{"compound": "adsorbate-free W(110) against non-crystalline Si3N4 with 4.3 NH2 and 4.3 NH per square nanometre", "system": "initial uptake of Hf(NO3)4 after the inhibitor bis(dimethylamino)dimethylsilane (100 Pa; a layer with a one-molecule gap in each cell wherever it stays), gas-phase precursor at a pressure of 10 Pa", "method": "transition-state theory on r2SCAN+rVV10 (no better than guessing on published processes)", "remark": "this method missed its lab check on sticking probabilities; first steps on ideal surfaces, not a film's selectivity; one patch of a glass that a learned potential made; the slab has a lower form; this approach missed its lab check on selectivity; uptake on Si3N4 may be too high; uptake on W(110) may be too high", "log10 of the uptake rate on W(110) over that on Si3N4 (150 °C)": 0.0, "log10 of the uptake rate on W(110) over that on Si3N4 (250 °C)": 0.7, "log10 of the uptake rate on W(110) over that on Si3N4 (350 °C)": 1.7}